Calculated properties

PBEsol (partly with r²SCAN force constants) + T-matrix and Boltzmann transport gives a N substitutional on As (NAs) in cubic boron arsenide (charge -1, 1 unpaired electron, N relaxed off the site, no free-carrier scattering) (remark: the same calculation in r2SCAN missed its lab check on dopants that give free carriers; leaves out scattering by the defect's spin or reorientation; from a small supercell, whose images affect the defect strongly) a lattice heat conductivity for 1 × 10¹⁷ defects per cubic centimetre at 300 K of 1230 W/(m·K), a 300 K lattice thermal conductivity at a defect density of 1E18 cm-3 of 1060 W/(m·K), a κph (T = 300 K, n_def = 1 × 10¹⁹ cm⁻³) of 488 W/(m·K), a phononic thermal conductivity at 300 K with 1 × 10²⁰ defects per cubic centimeter of 138 W/(m·K) and a phonon thermal conductivity at 300 K and a defect density of 1 × 10²¹ cm⁻³ of 47.3 W/(m·K).

r²SCAN+rVV10 gives EtSH adsorbed on Ge(100)-(2×1), with one OH and one H on each dimer, and every OH on the same side of the row (coverage 0.78 per nm², intact) a shortest S-H···O hydrogen bond length, from adsorbate H to acceptor O of 2.04 Å.

r²SCAN+rVV10 gives the reaction B-O + HF → B-F + H-O of one molecule with one B-O bond in borophosphosilicate glass with three B and two P to 14 Si (modelled as Si28B6P4O75) (at one 1.35 Å bond picked for a low product, with the attacked B bonded to 3 O, and the leaving O to 1 B and 1 Si at an angle of 134° to the bond) (remark: the glass is a bond-switching model) a zero-point contribution to the precursor-state energy (referenced to the gas-phase molecule and pristine glass) of 0.07 eV.

r²SCAN+rVV10 gives an O atom (in O3Ru; bonded to Ru, and to Si of the surface; accepting an H bond from O) of reacted RuO4 (split into O2Ru (on Si) and 2 × O (on Si)) on OH/H-terminated Si(100)-(2×1) (one of each per dimer, all OH on the same side of the dimer row) (coverage 0.85 per nm²) (remark: other products may be lower) an O-Ru bond distance of 2.08 Å, an O–Si(surf) bond length of 1.63 Å, a H-to-acceptor distance in the hydrogen bond received from oxygen of 1.80 Å and a height above the topmost non-hydrogen atom of the adsorbate-free surface of -0.3 Å.